At the r²SCAN on HSE06 geometries level, a silicon-site vacancy (VSi) in hafnium silicate (space group No. 141) (charge +2, spin 2, about Cs symmetry, nucleus: Hf with 8 O at 2.06 to 2.30 Å, 4.68 Å from the atom with the most spin) (remark: a lower, rearranged state exists; the state is in doubt; the isotropic part lacks core polarization) shows an A_iso(¹⁷⁷Hf) of -7.18 MHz and an axial part (A∥ − A_iso)/2 of the ¹⁷⁷Hf hyperfine tensor of 0.37 MHz.
According to PBEsol on HSE06 geometries, a pair made of a carbon substitutional on oxygen and a carbon substitutional on oxygen (CO–CO) in hafnium oxide (space group No. 29) (charge +1, spin 1/2, on the O site with 4 Hf at a mean 2.18 Å and the O site with 4 Hf at a mean 2.18 Å, about C1 symmetry, nucleus: Hf with 6 O at 1.97 to 2.48 Å and 2 C at 2.27 to 2.29 Å, 2.27 Å from the atom with the most spin) (remark: hardly checked against measurements for such a metal; the electron may be partly the host's own; the orbital term is left out, and may be large; the isotropic part lacks core polarization) has an A_iso(¹⁷⁷Hf) of -9.96 MHz and an axial part (A∥ − A_iso)/2 of the ¹⁷⁷Hf hyperfine tensor of 5.57 MHz.
According to DD-PBE0 on HSE06 geometries, C on O's site next to Mg on Hf's site in HfZrO4 (space group Pc) (polar orthorhombic phase, Hf and Zr in alternate (001) planes, charge +1, spin 1/2, on the O site with 2 Hf and 1 Zr at a mean 2.11 Å, about C1 symmetry, nucleus: Hf with 6 O at 2.10 to 2.27 Å and 1 C at 2.26 Å, 2.26 Å from the atom with the most spin) (remark: this charge is never the stable one; the isotropic part lacks core polarization) has an A_iso(¹⁷⁷Hf) of -10.3 MHz and an axial part (A∥ − A_iso)/2 of the ¹⁷⁷Hf hyperfine tensor of 4.20 MHz.